Calculated properties

threefold-coordinated Si atom with one dangling bond and three Si neighbours, near the interface between Al$_{2}$O$_{3}$ and Si(001), 0.5 Å into the Si from interface 2, the lower (001) face of Si against Al2O3, total charge 0, reaction: among the atoms of Si• + HCl, a step that breaks O-H by LC-ωPBE (remark: one path at one site in one model; a more direct path may be much lower; an end point may not be fully relaxed; more than one step, with one saddle converged; the path dips below its end; not checked against measurements) => reverse barrier 0.47 eV
titanium aluminum carbide (Ti$_{2}$AlC) (P6$_{3}$/mmc), substitutional antimony impurity at the aluminum site by r²SCAN => Bader charge of Sb -1.40 e, magnetic moment of Sb 0 μB, relaxation volume 2.8 Å³, shortest Sb-Ti distance 2.89 Å, shortest Sb-Al distance 3.19 Å
gas-phase dissociative electron attachment e⁻ + VH(OEt)3 → V(OEt)3 + H⁻ by r²SCAN-D4//ωB97X-D3(BJ) (remark: not checked against measurements) => thermochemical threshold energy at 0 K 1.72 eV
adsorbed SiF$_{2}$ on the silicon-terminated (210) surface of HfSi (indexed with b < c < a) by rev-vdW-DF2 (remark: this method missed its lab check on binding energies) => harmonic free energy of adsorption at 10 Pa (200 °C) -0.60 eV, harmonic free energy of adsorption at 10 Pa (300 °C) -0.35 eV, harmonic free energy of adsorption at 10 Pa (400 °C) -0.09 eV
(111) face of bare rhodium, ordered monolayer of the phosphonic acid C7H9O3P (R-PO(OH)2 → RPO3H* + ½ H2, R = benzyl), 1-molecule cell, 3.22 molecules/nm² by r²SCAN+rVV10 on rev-vdW-DF2 geometries (remark: this kind of calculation missed its lab check; such changes were mostly too negative) => change in work function on coating -1.03 eV
m-HfO$_{2}$, oxygen vacancy next to a substitutional nitrogen impurity at the oxygen site, O sites with 3 Hf ligands, mean bond length 2.08 Å, and 3 Hf ligands, mean bond length 2.08 Å, net spin moment 0 μB when the charge is +3 and 1 μB when it is +2, metastable geometry at charge +3 by r²SCAN (remark: one charge is never the lowest (negative U); the carrier changes its orbital on the way; one vibration describes it poorly; from an extrapolated curve; such barriers missed their lab check, and real ones can be far lower) => classical capture barrier from the configuration-coordinate curves (electron capture at charge +3) 0.02 eV
amorphous 1:1:4 indium-gallium-zinc oxide, Zn atom (bonded to 4 O at 1.94 to 2.08 Å), defect-free, melt-quenched sample 5 by HSE06 on r²SCAN geometries (remark: such values missed their lab check; a learned potential made the glass) => quadrupole coupling C_Q of ⁶⁷Zn 36.1 MHz
monoclinic ZrO$_{2}$, substitutional gallium impurity at the zirconium site next to a substitutional chlorine impurity at the oxygen site, charge +1, spin 1/2, on the O site with 3 Zr at a mean 2.09 Å, about C1 symmetry, nucleus: Zr with 7 O at 2.05 to 2.30 Å, 2.05 Å from the atom with the most spin by HSE06 (remark: this charge is never the stable one) => quadrupole coupling eQVzz/h of ⁹¹Zr 43.7 MHz, field-gradient asymmetry η 0.84, net spin on the atom (in its Voronoi cell) -0.020 electrons, net s spin on the atom (in its PAW sphere) -0.003 electrons, net p spin on the atom (in its PAW sphere) -0.001 electrons, net d spin on the atom (in its PAW sphere) -0.015 electrons